DFT results

At the r2SCAN level, La dissolved in NiSi2 (space group Fm-3m) (rich limits set by the pure elements or spontaneous vacancies, ignoring other compounds) (remark: this method missed its lab check; this route is in doubt) shows an equilibrium activation energy for diffusion by the Si vacancy mechanism, relative to its most stable site (Ni-rich limit) of -1.01 eV and an equilibrium activation energy for diffusion by the Si vacancy mechanism, relative to its most stable site (Si-rich limit) of -0.84 eV.
At the PBEsol + a Boltzmann size-effect model level, AlLu2Ni2 (space group Immm) (averaged over orientations, single crystal with fully diffuse surfaces) (remark: not checked against measurements; its bulk resistivity comes from a calculation that missed its lab check) shows a resistivity of a 5 nm wide square wire at 295 K of 59.2 μΩ cm, a resistivity of a 10 nm wide square wire at 295 K of 42.4 μΩ cm, a resistivity of a 20 nm wide square wire at 295 K of 34.0 μΩ cm and a resistivity of a 50 nm wide square wire at 295 K of 29.2 μΩ cm.
At the PBEsol level, wurtzite-structure AlN containing 16.7 at.% calcium and 16.7 at.% titanium relative to total cations ((0001) film at 0% biaxial strain, one quasi-random Al32Ca8Ti8N48 cell, uniform polarization reversal through the layered hexagonal structure) (remark: not checked against measurements) shows an activation barrier for ferroelectric switching of 289.6 meV per formula unit, an energy offset of the reversed-polarization state from the starting state, without dopant migration of -4.9 meV per formula unit and a half of the polarisation reversal 2P_s along the c-axis of 117.7 μC/cm².
According to r2SCAN, bulk AlN (P63mc) in which antimony occupies 2.78% of the nitrogen positions (impurity density 1.3×10²¹ cm⁻³) (periodic array of neutral dopants, at the undoped r2SCAN lattice, no spin-orbit coupling) (remark: not checked against measurements) has a number of delocalized host-band carriers per dopant atom of 0.00.
At the HSE06 level, the (Zn_Al + H_i) complex in 2H-AlN (charge -1, spin 1/2, about Cs symmetry, nucleus: Al with 4 N at 1.87 to 1.90 Å, 4.0 Å from the atom with the most spin) (remark: this charge is never the stable one) shows a ²⁷Al quadrupolar coupling constant of 1.95 MHz, a quadrupolar asymmetry parameter η_Q of 0.49, a spin density integrated over the atom's Voronoi cell of 0.010 electrons, an integrated s spin density inside the atomic PAW sphere of 0.003 electrons, a net p-electron spin within the atom's projector augmented-wave sphere of 0.005 electrons and a d contribution to the site's PAW-sphere spin magnetisation of 0.001 electrons.
According to HSE06 ΔSCF on r2SCAN geometries, the (Mg_Si + v_C) complex in 4H-CSi (4H polytype, charge 0, on the C site with 4 Si at 1.88 to 1.90 Å and the Si site with 4 C at 1.88 to 1.89 Å, atom: Si with 3 C at 1.85 to 1.86 Å, 2.0 Å from the defect) (remark: such values missed their lab check; the frozen core may make Si's shifts 10 to 20% too large) has a silicon 2p core-electron binding energy minus its value at the same site in the defect-free lattice of 0.37 eV and a ΔE_B(Si 2p) relative to the perfect-crystal Si site average of 0.35 eV.
According to rev-vdW-DF2, Ti(C6H6)2 adsorbed on Si-terminated C54-TiSi2(111) precovered with 8.8 Si per nm² (1.82 nm² cell) (remark: this method missed its lab check on clean surfaces; the search may have missed a lower arrangement of the layer) has a binding energy to the surface (negative if bound) of -2.01 eV and a coverage-induced change in adsorption energy from the clean surface (positive if weaker) of -0.95 eV.
At the r2SCAN-D4//ωB97X-D3(BJ) level, the Si(CH3)2(OCH3)2···Al(CH3O)(CH3)2 product complex formed by gas-phase ligand exchange between Si(CH3)(OCH3)3 and Al(CH3)3 (singlet) (remark: not checked against measurements) shows a ΔH_298 with respect to the isolated reactants of -120.2 kJ mol⁻¹.
At the HSE06 on r2SCAN+rVV10 geometries level, a bilayer of H-WSeTe (Se-W-Te from the bottom) in AbA BcB stacking (sites lettered from the bottom, anions in capitals) (remark: not checked against measurements) shows a vacuum-aligned VBM at K (upper-side vacuum) of -4.273 eV, a projected weight of the highest-energy valence band state on layer 1 from the bottom of 100 %, a projected weight of the highest-energy valence band state on layer 2 from the bottom of 0.00 %, a CBM at K vs. vacuum (top surface) of -3.109 eV, a proportion of the conduction-band-edge state localised in layer 1 from the bottom of 0.00 % and a proportion of the conduction-band-edge state localised in layer 2 from the bottom of 100 %.
At the rev-vdW-DF2 level, decomposition of adsorbed CH3C to adsorbed CH3 and adsorbed atomic carbon on Al-terminated Ni2Al3(10-11) (remark: this method missed its lab check) shows an E_a from the adsorbed reactant of 1.71 eV.
According to r2SCAN-D4/SMD//B3LYP-D4, the aqueous cleavage of the Si-C bond of SiF3-CH2NH2 (a cluster model of a low-k film, as made or after a plasma) by acid hydrolysis with H3O⁺ (3 further explicit waters, etchant at 1 mol/L, an alternative to the lowest path found, associative path) (remark: this method missed its lab check) has a ΔG‡ at 25 °C (maximum rise in G from the reactants or any prior minimum) of 122.5 kJ mol⁻¹.
According to rev-vdW-DF2, CH3OH* → CH3O* + H* on EtCp-precovered Ir(211) (1.6 EtCp/nm²) (1.82 nm² cell) (remark: this method missed its lab check on clean surfaces' barriers; any barrier to entering the layer is left out) has a transition-state energy referenced to the vapour-phase reactant of -0.38 eV.
According to r2SCAN+rVV10, t-phase Hf0.25Zr0.75O2 (P42/nmc) with 6.25% Gd (cation-site basis) and 1.56% compensating O vacancies (O-site basis) (stress-free, one quasi-random Zr23Hf7Gd2O63 cell) has a V per cation of 33.75 Å^3.
At the r2SCAN+rVV10 level, the band of the Ga-O stretch of O bonded to Ga and Mo (mixed with the Mo-O stretch of O bonded to Ga and Mo; one mode per cell) at the reacting site after the step O-H* + MoO2Cl2 → O-MoO2Cl* + HCl on amorphous InGaZnO4 with 6.9 OH per nm² (1.2 nm² cell) (remark: one small patch, and a learned potential made the glass; the product may have lower forms) shows a bond length averaged over the stretching bonds of 1.827 Å and a k_∥ (Cartesian, interatomic, along the bond) of 12.7 eV/Å².
According to r2SCAN, substitutional Mg on the Al site at the Σ3 (112)[1-10] symmetric tilt grain boundary of CsCl-type RhAl (substituting on the most open Al site, one solute atom per 0.87 nm²) (remark: not checked against measurements) has an E_seg vs. substitutional solute in bulk RhAl (E_seg < 0: segregation favored) of 0.08 eV.
At the LDA level, a bilayer of GaSe-type Ga2SeTe (Te-Ga-Ga-Se from the bottom) on SnSe2 sliding from AbC AbbA to AbC BccB stacking (sites lettered from the bottom, anions in capitals, strained to a common lattice) (remark: not checked against measurements; rough, as the gap is nearly or fully closed; the LDA lacks long-range dispersion) shows an interlayer binding energy (in AbC AbbA stacking) of 12.75 meV/Å².
At the optB88-vdW on rev-vdW-DF2 geometries level, an ordered monolayer of the sulfonic acid C4H10O3S (R-SO3H → RSO3* + ½ H2, R = butyl) on bare RuAl(110) (3.99 molecules per nm², 1 per cell) (remark: not checked against measurements; r2SCAN+rVV10's magnetism here may be an artefact) shows a ΔE_rxn per molecule (vs uncoated surface + gas, negative if favourable) of -2.12 eV.
According to PBEsol, the band of the twist of SiH2 bonded to C and Ge (mixed with the rock of CH3 bonded to Si; one mode per cell) at the reacting site after the step SiH3CH3(g) → SiH2CH3* + H* (at two bonded surface atoms (bare Ge and bare Ge)) on otherwise H-terminated Si(110) (1.3 nm² cell) (remark: not checked against measurements; the product may have lower forms) has an infrared intensity per cell for polarization perpendicular to the surface of 0.3 km/mol.
According to r2SCAN, Sr-doped antipolar orthorhombic Pbca HfO2 with 6.25% Sr on the cation sites and 3.12% charge-compensating O vacancies on the O sites (clamped to the polar phase's (111) plane at +2% biaxial strain, in its own lowest orientation, one quasi-random Hf30Sr2O62 cell) (remark: not checked against measurements) has a shortest pseudocubic lattice parameter of 5.077 Å, a second-longest pseudocubic lattice parameter of 5.154 Å and a length of the longest pseudocubic cell edge of 5.300 Å.
At the LAK ΔSCF on r2SCAN geometries level, an In atom (neighbours O at 2.04, 2.20, 2.21, 2.35 and 2.43 Å; H at 1.89 Å; nearest metal Zn at 3.18 Å; 1.89 Å from the defect) at an O vacancy with one H 3.7 Å away (charge +1; as H on metal; the missing O was bonded to 3 In and 1 Zn; the metals nearest to the vacant site are Zn at 1.6 Å, In at 2.1 Å, In at 2.6 Å, Zn at 3.0 Å and In at 3.0 Å) in amorphous 5:1:3 indium-gallium-zinc oxide (remark: not checked against measurements; a learned potential made the glass; without the cell's charged background, about 0.2 eV higher per unit of positive charge) shows an In 3d core-level shift (CLS) from the mean In binding energy in the pristine film of 0.20 eV.
At the LAK on r2SCAN geometries level, a Zn atom (bonded to 4 O; 3.95 Å from the defect) at an O vacancy with one H 3.9 Å away (charge -1; as H on metal; the missing O was bonded to 1 In and 3 Zn; the metals nearest to the vacant site are In at 1.7 Å, Zn at 1.8 Å, In at 2.4 Å, In at 2.5 Å and Zn at 3.2 Å) in amorphous oxide of In and Zn in the atomic ratio 1:2 (remark: such values missed their lab check; a learned potential made the glass; it may ionize in a larger cell; metals trap two of the electrons, and in HSE06 such forms are almost never as stable as charge +1; includes a lasting rearrangement of the glass) shows a ⁶⁷Zn quadrupole coupling constant (C_Q) of 17.0 MHz.
At the harmonic transition-state theory on optB88-vdW//rev-vdW-DF2 level, the elementary step CH3C(CH)O* + * → CH3C(C)O* + H* on Pt(111) (remark: the same calculation in rev-vdW-DF2 missed its lab check on barriers) shows a log10(k_1/s⁻¹), forward step, T = 200 °C of 6.6, a log10(k_1/s⁻¹), forward step, T = 300 °C of 7.9, a log10(k_1/s⁻¹), forward step, T = 400 °C of 8.9 and a log10 of the reverse reaction rate per site in s⁻¹ at unit coverages and 300 °C of 4.9.
According to HISS, Se on Si's site near the interface of pseudomorphic Si0.75Ge0.25 on Si(001) (2.1 Å into the Si0.75Ge0.25 from interface 1, at a site bonded to 4 Si) (remark: one site in one model; the same calculation in HSE06 missed its lab check) has an effective correlation energy U for defect charge q = +1 of 0.39 eV.
According to r2SCAN, an In atom (with a share of the trapped electrons; neighbours O at 2.15, 2.25 and 2.48 Å; nearest metal Zn at 2.71 Å; 2.31 Å from the defect) at an O vacancy holding one H (charge -1; as H on metal; the missing O was bonded to 2 In and 2 Zn; nearest metals Zn at 1.8 Å, Zn at 2.0 Å, In at 2.3 Å, In at 2.7 Å and Zn at 3.4 Å) in amorphous oxide of In and Zn in the atomic ratio 1:5 (remark: such values missed their lab check, which had only other elements; a learned potential made the glass; it may ionize in a larger cell; metals trap two of the electrons, and in HSE06 such forms are almost never as stable as charge +1) has a nuclear quadrupole interaction constant C_Q(¹¹⁵In) of 268 MHz and a η_Q of 0.50.
At the PBEsol on r2SCAN geometries level, Be dissolved in RuTi (space group Pm-3m) (rich limits set by the pure elements or spontaneous vacancies, ignoring other compounds) (remark: the same calculation in r2SCAN missed its lab check; this route is in doubt) shows an equilibrium activation energy for diffusion by the Ru vacancy mechanism, relative to its most stable site (Ru-rich limit) of 8.69 eV and an equilibrium activation energy for diffusion by the Ru vacancy mechanism, relative to its most stable site (Ti-rich limit) of 5.11 eV.
At the LAK on r2SCAN geometries level, a Zn atom (bonded to 4 O at 1.95 to 2.07 Å) in amorphous 3:1:1 indium-gallium-zinc oxide (defect-free, quenched sample 5) (remark: such values missed their lab check; a learned potential made the glass; the sign means little, as η is near 1) shows a ⁶⁷Zn quadrupole coupling constant (C_Q) of -17.7 MHz.
According to DD-PBE0 on HSE06 geometries, C on O's site next to F on O's site in HfO2 (space group Pca21) (charge 0, spin 1/2, on the O site with 3 Hf at a mean 2.10 Å and the O site with 4 Hf at a mean 2.18 Å, about C1 symmetry, nucleus: O with 3 Hf at 2.07 to 2.12 Å, 4.27 Å from the atom with the most spin) (remark: this charge is never the stable one; the electron may be partly the host's own) has a ¹⁷O Fermi contact term of -10.8 MHz, an anisotropic part b of the ¹⁷O hyperfine interaction (A∥ = a_iso + 2b) of -3.11 MHz, a ¹⁷O quadrupole coupling constant of 1.82 MHz and a spin density integrated over the atom's Voronoi cell of 0.018 electrons.
According to RPBE//rev-vdW-DF2, the reaction AlI* → Al* + I* on Al/Co-terminated CoAl(110) precovered with 5.5 P per nm² (0.91 nm² cell) (remark: the clean surface's value is doubtful) has a change in apparent activation energy relative to the clean surface, both measured from the gas phase of 0.80 eV.
According to r2SCAN+rVV10, the reaction O-SiMe(NMe2)2* + NH3 → O-SiMe(NH2)(NMe2)* + HNMe2 (co-reactant's ligand exchange; following O-H* + SiMe(NMe2)3 → O-SiMe(NMe2)2* + HNMe2; the grafted Si is bonded to one O of the surface) on α-cristobalite SiO2(101) with 4.9 single silanols per nm² (1.63 nm² cell) has a final-state Si–N bond length (new bond) of 1.74 Å and a final-state H–O bond length (new bond) of 0.98 Å.
According to r2SCAN+rVV10 with HSE06 band edges, the Ti_Cd defect in zinc blende CdTe (space group F-43m) (remark: this method missed its lab check) has a highest stable charge state of 2 e and a q_min (lowest stable charge state) of 0.00 e.
According to LAK on r2SCAN geometries, an O atom (bonded to 1 In and 2 Ga at 1.85 to 2.23 Å) in amorphous In-Ga oxide (In:Ga = 1:2) (defect-free, quenched sample 7) (remark: such values missed their lab check; a learned potential made the glass) has a C_Q (e²qQ/h) of ¹⁷O of -4.88 MHz.
At the PBEsol level, the band of the torsion of CH3 bonded to N (mixed with the W-N stretch of N bonded to two C and two W; one mode per cell) at the reacting site after the step SiMe3(NMe2) → SiMe3* + NMe2* on W(110) with 0.5 ML O in threefold hollows, (2×1) (1.1 nm² cell) (remark: such values missed their lab check in r2SCAN+rVV10; the product may have lower forms; less sure, as it couples to atoms that were held) shows a harmonic frequency ω of 351 cm⁻¹.